Crystal  Space group  Case  Theory  Conduction band minimum below the vacuum level [eV]
Al₃AsGaN₃  P3m1  (11-20) facet, t_film = 8.2 Å  rev-vdW-DF2  4.16
ordered Mg₀.₅Cd₀.₅Te  Cm  (010) facet, t_film = 9.2 Å  DFT-HSE06  3.34